Calculated properties

Ba6NiAg3 (P21/c) by r2SCAN → Bader partial charge averaged over Ba sites 0.98 e, Bader partial charge averaged over Ni sites -1.56 e, Bader partial charge averaged over Ag sites -1.43 e